Simulation summary

| Formula | Symmetry | System | Functional | Largest ratio of power factor to scattering time at 300 K [×10¹⁰ W/(m K² s)] | Largest ratio of power factor to scattering time at 600 K [×10¹⁰ W/(m K² s)] | Largest ratio of power factor to scattering time at 900 K [×10¹⁰ W/(m K² s)] |
|---|---|---|---|---|---|---|
| Ca3AsN | Pm-3m | holes | HSE06+SOC | 4.5 | 15 | 30 |